First-principles data

Crystal; Space group; System; Functional; Remark; Result
gallium chloride GaCl3; #14; (1 0 0) slab, against: GaAs; HSE06, as a correction to r2SCAN+rVV10; about 0.4 eV less on a face of like energy; "HSE06 ionisation potential (IP) 9.05 eV; depth of the HSE06 conduction band minimum below the vacuum level 3.66 eV"
K-Pt-In compound K2Pt2In; #164; (0001) slab; RPBE; -; O adsorption energy (RPBE) 0.69 eV
CuBa2KB12Se2; #20; -; r2SCAN meta-GGA; -; total magnetic moment per atom 0.00 μB per atom
vanadium technetium oxide VTcO3; #155; -; r2SCAN+U; -; "maximum local magnetic moment 1.74 μB; spontaneous magnetization 0.00 T"